DFT results

| Compound | Symmetry | Functional | Magnetic moment per atom [μB/atom] |
|---|---|---|---|
| ThAsN | I4/mmm, #139 | r2SCAN | 0.0 |